First-principles data

An O atom (bonded to 3 In and 1 Ga; to 2 In and 1 Ga without the defect; 3.67 Å from the defect) at interstitial H (charge -1; as H on metal; nearest metals Zn at 1.7 Å, Ga at 1.7 Å, Zn at 2.3 Å, Zn at 2.7 Å and Ga at 3.1 Å) in non-crystalline In–Ga–Zn oxide with [In]:[Ga]:[Zn] = 4:1:1 was studied in r²SCAN (remark: such values missed their lab check; a learned potential made the glass; usually not the lowest form at this charge; the sign means little, as η is near 1), where its oxygen-17 quadrupolar coupling C_Q equals -3.09 MHz and its asymmetry parameter of the nuclear quadrupole interaction equals 0.98.